crystal; space group; system; theory; remark; result
PbHgSSe; P3m1; -; PET-OMat-S (machine-learned potential); -; "elastic stiffness constant C11 46.42 GPa; elastic stiffness constant C12 25.00 GPa; elastic stiffness constant C13 20.48 GPa; elastic stiffness constant C33 33.03 GPa; elastic stiffness constant C44 -7.31 GPa"
IrAgS2; P-3m1; keeping the NaIrS2 lattice; HSE06 hybrid DFT; -; calculated bandgap energy 1.4 eV
SnZrLi8O8; Amm2; -; MACE-MPA-0 (machine-learned potential); -; frequency of the lowest Γ-point optical mode (negative values denote imaginary frequencies) 110.5 cm-1
IrFe4; I4/m; biaxially strained by -2.4% in the (100) plane; DFT (PBEsol); doubtful; strain energy 14.30 meV per atom